First-principles data

baddeleyite-type HfO$_{2}$, vacancy-Sn pair (Va$_{\mathrm{O}}$–Sn$_{\mathrm{Hf}}$), net charge -1, electron spin 1/2, host O site with 3 bonds to Hf averaging 2.08 Å, symmetry close to C1
functional: DD-PBE0 on HSE06 geometries
spin population summed over all Hf atoms: 0.28 electrons
spin population summed over all O atoms: 0.35 electrons
spin population summed over all Sn atoms: 0.38 electrons